Crystal  Case  Functional  Remark  Result
silicon (111) surface with one Si–H bond per top-layer atom  reaction Si-H* + GaMe3 → Si-GaMe2* + CH4 (ligand exchange on a hydrogen-ended surface), 1.15 nm² cell  HSE06-D3(BJ)//r2SCAN+rVV10  not checked against measurements  reactant adsorption energy (negative if bound) -0.51 eV; reaction energy from separated reactants to separated products -1.07 eV; energy change on going from infinitely separated reactants to surface-bound products, before any desorb -1.21 eV; desorption energy of the gas-phase product 0.14 eV
an adlayer of SiCl on Mo(321)  1.11 nm² cell  rev-vdW-DF2  -  surface work function at 7.2 adsorbates/nm² 5.34 eV; average Bader charge per adsorbate at a coverage of 7.2 nm⁻² -0.33 e; surface work function at 9.0 adsorbates/nm² 5.44 eV; average Bader charge per adsorbate at a coverage of 9.0 nm⁻² -0.25 e; surface work function at 9.9 adsorbates/nm² 5.37 eV; average Bader charge per adsorbate at a coverage of 9.9 nm⁻² -0.22 e